- zinc-blende InP, nearest-neighbor Cd_In–N_P pair, charge -1, atom: Cd with 1 N at 2.30 Å and 3 P at 2.59 Å, part of the defect: r2SCAN meta-GGA Bader charge of Cd (ground state) 0.73 e
- NbAl3 in I4/mmm, #139, vacancy-mediated Cd diffusion, on the Al sublattice, in a pair with one Al vacancy: r2SCAN meta-GGA Bader charge of Cd (at the transition state) -0.46 e, magnetic moment of Cd (at the transition state) 0 μB, relaxation volume (at the transition state) 5.0 Å³, shortest Cd-Al distance (at the transition state) 2.66 Å, shortest Cd-Nb distance (at the transition state) 2.72 Å
- TaN in P-62m, #189, vacancy-mediated Cd diffusion, on the Ta sublattice, in a pair with one Ta vacancy: r2SCAN meta-GGA Bader charge of Cd (at the transition state) 1.07 e, magnetic moment of Cd (at the transition state) 0 μB, relaxation volume (at the transition state) 4.7 Å³, shortest Cd-N distance (at the transition state) 2.26 Å, shortest Cd-Ta distance (at the transition state) 2.92 Å
- Ta5N6 in P6_3/mcm, #193, Cd_Ta defect, most favorable crystallographically distinct site: r2SCAN meta-GGA Bader charge of Cd 1.18 e, magnetic moment of Cd 0 μB, relaxation volume 4.8 Å³, shortest Cd-N distance 2.24 Å